Simulation summary

PBE predicts that Ge substituting for As in ordered InSb₀.₅As₀.₅ in P4̄m2 (doped with 25% germanium and biaxially strained by +2% in the (001) plane) has an a of 4.630 angstrom, a lattice constant c of 6.258 angstrom, an average distance from the impurity site to the 4 nearest atoms of 2.698 angstrom and a relative change in mean atomic volume of -0.112 %. PBEsol predicts that ordered Sr₀.₅Ca₀.₅F₂ in R3̄m has a calculated bandgap of 6.9 eV. LDA (VWN) gives AgAl in P6̄m2 an electronic density of states near the Fermi level (within about 0.4 eV) of 0.282 states/eV per atom. LDA (VWN) gives the (001) surface of Au in Fm-3m (22.4 Å film) an electronic density of states near the Fermi level (within about 0.2 eV) of 0.274 states/eV per atom. HSE06@PBE predicts that a (001)-oriented ordered Ge₀.₅Si₀.₅O₂ surface in C2 (6.3 Å thick layer) has a conduction band minimum below the vacuum level of 4.5 eV. PBE+D3(BJ) predicts that a (100)-oriented Cd₂ZnSe₃ surface in I4̄m2 (8.5 Å thick layer) has an E_vac − E_VBM of 5.7 eV. LDA gives a sheet of AlBN2 an E_vac − E_VBM of 5.5 eV. LDA gives rock-salt strontium monoxide a ΔHf of -3.1 eV atom⁻¹. When it is measured, the formation enthalpy is -141.1 kcal/mol (298 K). MACE-MPA-0 (machine-learned potential) gives PbCdTe₂ in R3̄m a c44 of 18.11 GPa. PBEsol gives a neutral K interstitial in K3BaSe2Cl in P4/mmm (28-atom cell) (remark: doubtful) a net magnetic moment of the simulation cell (spin only) of 0.230 μ_B and a maximum site-projected spin moment of 0.004 μ_B. PBEsol predicts that the (100) surface of Co2Si in Pnma (4.8 Å film) has a surface energy γ of 2.5 J/m². PBEsol predicts that Sc substituting for Zr in cubic manganese hexafluorozirconate in Fm3̄m (1-in-4 replacement) has a net magnetic moment of the simulation cell (spin only) of 19 μ_B and a maximum site-projected spin moment of 4.485 μ_B. LDA gives TiW₂MoSe₄Te₃S in Pm an electronic density of states near the Fermi level (within about 0.4 eV) of 0.345 states/eV per atom. PW91 predicts that the (110) surface of HfTiSi2 in Pmc21 (9.0 Å film) has an electronic density of states near the Fermi level (within about 0.2 eV) of 0.722 states/eV per atom. SCAN gives GeSi₃C₃Sn in P3m1 an electronic density of states near the Fermi level (within about 0.4 eV) of 0.124 states/eV per atom. PBE predicts that a (110)-oriented ordered PbSn₂Se₁.₅Te₁.₅ surface in P2/m (3.8 Å thick layer) has a calculated direct gap Eg,dir of 0.213 eV. LDA gives Ti₄FeCo₅Ga₂ in Amm2 (remark: doubtful: it includes the strain energy of another functional's geometry) a Ti₂Fe₃Ga–Ti₂Co₃Ga mixing energy (P63/mmc endmembers as reference) of 12.63 meV per atom. PBEsol predicts that a (110)-oriented CaF2-type PtGa₂ surface (6.3 Å thick layer) has a surface energy γ of 1.2 J/m². PBE predicts that Sn₂Si₂Ge₃C in Cm has an electronic density of states near the Fermi level (within about 0.4 eV) of 0.214 states/eV per atom and a highest phonon frequency at q = 0 for the cell used in the calculation of 509.4 cm⁻¹. HSEsol gives ordered In₀.₇₅Ga₀.₂₅Se in Pm a calculated direct gap Eg,dir of 0.990 eV. SevenNet-l3i5 (machine-learned potential) predicts that a (101̄0)-oriented hcp copper surface (6.6 Å thick layer) has a surface energy γ of 1.4 J/m². When Cu (Fm-3m) is measured, the mean surface energy is 1.65 J/m² (solid-vapor). PBE predicts that beta-Si3N4 in P63/m has a calculated widest band gap in the vicinity of the Fermi level of 4.152 eV and a calculated ε(lowest unoccupied) − ε(highest occupied) of 4.152 eV. As measured, Si3N4 (amorphous) has a band gap of 5.0 eV (approximate value). LDA predicts that a neutral O vacancy in Ba2ZrSnO6 in Fm-3m (40-atom cell, from the pure elements) (remark: doubtful: it includes the strain energy of another functional's geometry) has a defect formation energy of 5.2 eV. BLYP gives the (010) surface of HfZrSi2 in Pmc21 (15.9 Å film) an electronic density of states near the Fermi level (within about 0.2 eV) of 0.576 states/eV per atom. PBE gives a neutral O monovacancy (next to 4 La) in lanthanum stannate pyrochlore (simulation box of 44 atoms) (remark: doubtful) a net magnetic moment of the simulation cell (spin only) of 0.107 μ_B and a maximum site-projected spin moment of 0.012 μ_B. SevenNet-0 (machine-learned potential) gives the (001) surface of Pd in Fm-3m (9.8 Å film) a surface energy γ of 1.2 J/m². Experiment gives Pd (fcc, Fm-3m) a mean surface energy of 2.1 J/m². PET-MAD-S 1.6 (machine-learned potential) gives In4AlPAs4 in R3m (remark: without LO-TO splitting) a top zone-centre optical mode of 366 cm⁻¹. HSE06@PBE gives Sb substituting for S (3-fold site) in a sheet of Bi2S3 (1 in 18) (remark: doubtful) an E_vac − E_VBM of 5.9 eV. PBEsol predicts that the (001) surface of Cr2VAs2I2 in C2/m (18.4 Å film) has a work function Φ of 4.0 eV. r2SCAN+D4 predicts that a (100)-oriented ordered Mg₀.₂Cd₀.₂Hg₀.₆S surface in Imm2 (8.3 Å thick layer) has a surface energy γ of 0.4 J/m². PET-OMat-S (machine-learned potential) predicts that Co₂SbAsS₂ in P2₁ has a bulk modulus K of 124 GPa. PW91 gives the (111) surface of L12 Fe3Pt in Pm-3m (6.4 Å film) (remark: doubtful: it includes the strain energy of another functional's geometry) a surface energy γ of 2.1 J/m².